Computed values

one Mg atom on free-standing monolayer 1T-ZrS2 with one S vacancy in the upper face by r2SCAN+rVV10 (remark: this method missed its lab check; a site away from the opening is lower) => E_ads at the most favorable site, referenced to the isolated atom, positive for binding 1.81 eV, most favourable site energy per Mg atom relative to bulk Mg 0.00 eV, energy at the most stable site relative to an adatom on the pristine sheet 0.19 eV
one Zr atom on free-standing graphene with a divacancy whose 4 rim atoms are each terminated by one H by HSE06+rVV10 on r2SCAN+rVV10 geometries (remark: the same calculation in r2SCAN+rVV10 missed its lab check; a lower state that displaces an atom of the sheet isn't counted) => E_ads at the most favorable site, referenced to the isolated atom, positive for binding 3.80 eV, energy at the most stable site relative to an adatom on the pristine sheet -1.79 eV